{"formula": "F-covered Rh(211) surface (atomic F adlayer)", "case": "supercell area of 1.07 nm²", "xc": "optB88-vdW//rev-vdW-DF2", "ΔEf per adsorbate at 16.9 nm^-2 vs. F2(g), mean [eV]": -2.34}
{"formula": "monoclinic HfO2", "sg": "P21/c", "case": "interstitial oxygen (O_i), μ_tot(q = 0) = 0 μB, μ_tot(q = -1) = 1 μB", "xc": "DD-r²SCAN", "remark": "one charge is never the lowest (negative U)", "E(1-/0) - E_VBM [eV]": 3.20, "E_CBM - E(1-/0) [eV]": 3.38}
{"formula": "cation-deficient rocksalt Al0.75Sc0.25N with 18.8% Ge and 6.25% compensating vacancies on the cation sublattice", "case": "zero stress, one Al24Sc12Ge9N48 special quasirandom structure (SQS)", "xc": "DFT (PBEsol)", "remark": "not checked against measurements", "lattice parameter a [Å]": 4.206}
{"formula": "InGaZnO4 (amorphous, quench rate = 270 K/ps)", "case": "O atom (neighbours Ga at 1.91 Å (which has 4 O), Zn at 1.94 Å (3 O), Zn at 2.02 Å (3 O), Zn at 2.21 Å (6 O); 3.03 Å from the defect) at an O vacancy (charge 0; the missing O was bonded to 1 In, 1 Ga and 2 Zn; nearest metals Ga at 1.5 Å, In at 1.9 Å, Zn at 2.2 Å, Zn at 2.5 Å and In at 3.5 Å)", "xc": "r²SCAN ΔSCF", "remark": "not checked against measurements; a learned potential made the glass", "O 1s BE shift vs. mean O BE of the defect-free film [eV]": 0.53}